DFT results

[r2SCAN + a Boltzmann size-effect model] MoB (space group #141), (110) single crystal, in-plane transport perpendicular to [1-10], fully diffuse surface scattering (p = 0) (remark: not checked against measurements; its bulk resistivity comes from a calculation that missed its lab check): electrical resistivity at T = 295 K for a square cross-section interconnect line with 5 nm width = 46.8 μΩ-cm, electrical resistivity at T = 295 K for a square cross-section interconnect line with 10 nm width = 31.0 μΩ-cm, electrical resistivity at T = 295 K for a square cross-section interconnect line with 20 nm width = 23.3 μΩ-cm
[r2SCAN with spin–orbit coupling + a Boltzmann size-effect model] Pd3Be (space group #63), single-crystalline, specularity parameter p = 0, average over crystal orientations (remark: not checked against measurements; its bulk resistivity comes from a calculation that missed its lab check): electrical resistivity at T = 295 K for a square cross-section interconnect line with 5 nm width = 31.1 μΩ-cm, electrical resistivity at T = 295 K for a square cross-section interconnect line with 10 nm width = 18.6 μΩ-cm, electrical resistivity at T = 295 K for a square cross-section interconnect line with 20 nm width = 12.2 μΩ-cm, electrical resistivity at T = 295 K for a square cross-section interconnect line with 50 nm width = 8.32 μΩ-cm
[r2SCAN + a Boltzmann size-effect model] Pd2In (space group #62), (010) single crystal, in-plane transport perpendicular to [100], fully diffuse surface scattering (p = 0) (remark: not checked against measurements; its bulk resistivity comes from a calculation that missed its lab check): electrical resistivity at T = 295 K for a square cross-section interconnect line with 5 nm width = 19.7 μΩ-cm, electrical resistivity at T = 295 K for a square cross-section interconnect line with 10 nm width = 13.5 μΩ-cm, electrical resistivity at T = 295 K for a square cross-section interconnect line with 20 nm width = 10.3 μΩ-cm